First-principles data

When a neutral Sc vacancy (next to 4 Hf and 8 Zr) in Sc2HfZr4Ti in P4/mmm (32-atom cell, from the pure elements) is calculated with r²SCAN+D3(BJ)-ATM, the formation energy E$_f$ is 2.47 eV.
We ran r2SCAN meta-GGA on the neutral barium vacancy in BaSb$_2$P in C2/m, monoclinic (32-atom cell, from the pure elements) and found that its formation energy E$_f$ is 4.32 eV.
We ran DFT (PBEsol) on the neutral silicon vacancy in LiTaRuSi in F$\bar{4}$3m, cubic (32-atom cell, from the pure elements) and found that its formation energy E$_f$ is 5.11 eV.
We ran r2SCAN meta-GGA on a neutral La-on-Ir antisite in LaCoIrGe2 in I-4m2 (25-atom cell, from the pure elements) and found that its formation energy E$_f$ is 3.47 eV.